DFT results

Compound	Method	Remark	Result
lone Au adatom on 1.5% biaxially compressed Ni(111)	transition-state theory on RPBE	not checked against measurements; only a scale, as the barrier is under 3 kT	hop frequency per pathway in the easiest direction at 25 °C 6.7e+10 s⁻¹; hop frequency per pathway in the easiest direction at 100 °C 1.1e+11 s⁻¹; hop frequency per pathway in the easiest direction at 250 °C 2.1e+11 s⁻¹; hop frequency per pathway in the easiest direction at 400 °C 3e+11 s⁻¹
lone Ni adatom on 3% biaxially compressed Pt(111)	transition-state theory on RPBE with r2SCAN+rVV10's prefactor	not checked against measurements	hop frequency per pathway in the easiest direction at 25 °C 1.5e+09 s⁻¹; hop frequency per pathway in the easiest direction at 100 °C 6.8e+09 s⁻¹; hop frequency per pathway in the easiest direction at 250 °C 3.9e+10 s⁻¹; hop frequency per pathway in the easiest direction at 400 °C 1e+11 s⁻¹
a single Sb adatom on bare α-Al2O3(0001)	transition-state theory on PBEsol with r2SCAN+rVV10's prefactor	the same calculation in r2SCAN+rVV10 missed its lab check on barriers	hop frequency per pathway in the easiest direction at 25 °C 2800 s⁻¹; hop frequency per pathway in the easiest direction at 100 °C 170000 s⁻¹; hop frequency per pathway in the easiest direction at 250 °C 1.7e+07 s⁻¹; hop frequency per pathway in the easiest direction at 400 °C 2.3e+08 s⁻¹
single Ti adatom on bare TiN(111), ending in Ti	transition-state theory on r2SCAN+rVV10 with rev-vdW-DF2's prefactor	this method missed its lab check on barriers; the slab's magnetism may be an artefact	hop frequency per pathway in the easiest direction at 25 °C 5.6e+10 s⁻¹; hop frequency per pathway in the easiest direction at 100 °C 1.2e+11 s⁻¹